Simulation summary

Within rev-vdW-DF2 with HSE06 band edges, Ti_In in monoclinic InAl7N8 (space group Cm) (an ordered alloy, with the pure elements as reservoirs) (remark: not checked against measurements) is found to have a defect formation enthalpy with the Fermi energy at midgap of -3.80 eV and a ground-state defect charge for EF − EV = Eg/2 of 1 e.

Na_Ba in tetragonal BaTiO3 (space group P4mm) (with the pure elements as reservoirs) was studied in HSE (remark: the perfect host is probably unstable at 0 K; not checked against measurements), where its defect formation enthalpy with the Fermi energy at midgap equals 3.61 eV, its ground-state defect charge for EF − EV = Eg/2 equals -1 e, its formation energy in the +1 charge state with the Fermi level at the valence band maximum equals 4.07 eV and its formation energy in the -1 charge state with the Fermi level at the valence band maximum equals 5.29 eV.

Within rev-vdW-DF2 with HSE06 band edges, Sc_Si in sinoite (Si2ON2) (with the pure elements as reservoirs) (remark: not converged with the cell's size; not checked against measurements) is found to have a defect formation enthalpy with the Fermi energy at midgap of -0.06 eV and a ground-state defect charge for EF − EV = Eg/2 of -1 e.

In on Sc's site in cubic Sc2O3 (space group Ia-3) (on the 8a site with 6 O neighbours at a mean 2.12 Å, with the pure elements as reservoirs) was studied in r2SCAN with HSE06 band edges (remark: not checked against measurements), where its defect formation enthalpy with the Fermi energy at midgap equals 5.26 eV and its ground-state defect charge for EF − EV = Eg/2 equals 0.00 e.

Ni_Ge in alpha-GeTe (with the pure elements as reservoirs) was studied in HSE (remark: a hybrid suits this metal reservoir poorly; not checked against measurements), where its defect formation enthalpy with the Fermi energy at midgap equals -0.17 eV, its ground-state defect charge for EF − EV = Eg/2 equals 0.00 e, its formation energy in the 0 charge state with the Fermi level at the valence band maximum equals -0.17 eV and its formation energy in the -2 charge state with the Fermi level at the valence band maximum equals 0.72 eV.

Ru_i in hexagonal La2O3 (with the pure elements as reservoirs) was studied in rev-vdW-DF2 with HSE06 band edges (remark: a lower state may be missing; not checked against measurements), where its defect formation enthalpy with the Fermi energy at midgap equals 3.50 eV and its ground-state defect charge for EF − EV = Eg/2 equals 2 e.

Within HSE, In_C in cubic C (space group Fd-3m) (with the pure elements as reservoirs) (remark: not converged with the cell's size; not checked against measurements) is found to have a defect formation enthalpy with the Fermi energy at midgap of 14.27 eV, a ground-state defect charge for EF − EV = Eg/2 of -1 e, a formation energy in the +1 charge state with the Fermi level at the valence band maximum of 14.61 eV, a formation energy in the 0 charge state with the Fermi level at the valence band maximum of 15.34 eV and a formation energy in the -1 charge state with the Fermi level at the valence band maximum of 16.92 eV.

Fe_Sb in rhombohedral Sb2Te3 (with the pure elements as reservoirs) was studied in rev-vdW-DF2 with HSE06 band edges (remark: an unsure finite-size correction; not checked against measurements), where its defect formation enthalpy with the Fermi energy at midgap equals 0.83 eV and its ground-state defect charge for EF − EV = Eg/2 equals -1 e.

Within HSE, F on P's site in zinc-blende GaP (space group F-43m) (with the pure elements as reservoirs) (remark: not checked against measurements) is found to have a defect formation enthalpy with the Fermi energy at midgap of -0.47 eV, a ground-state defect charge for EF − EV = Eg/2 of 0.00 e, a formation energy in the +2 charge state with the Fermi level at the valence band maximum of -2.08 eV and a formation energy in the 0 charge state with the Fermi level at the valence band maximum of -0.47 eV.

N_i in cuprite (Cu2O) (with the pure elements as reservoirs) was studied in r2SCAN with HSE06 band edges (remark: a lower state may be missing; not checked against measurements), where its defect formation enthalpy with the Fermi energy at midgap equals 3.19 eV and its ground-state defect charge for EF − EV = Eg/2 equals 0.00 e.

Within rev-vdW-DF2 with HSE06 band edges, B_Si in orthorhombic Si2CN4 (space group Aea2) (with the pure elements as reservoirs) (remark: not checked against measurements) is found to have a defect formation enthalpy with the Fermi energy at midgap of 0.98 eV and a ground-state defect charge for EF − EV = Eg/2 of -1 e.

Within r2SCAN with HSE06 band edges, H on N's site in Ta3N5 (space group Cmcm) (on the 8f site with 3 Ta neighbours at a mean 2.01 Å, with the pure elements as reservoirs) (remark: not checked against measurements) is found to have a defect formation enthalpy with the Fermi energy at midgap of 0.55 eV and a ground-state defect charge for EF − EV = Eg/2 of 2 e.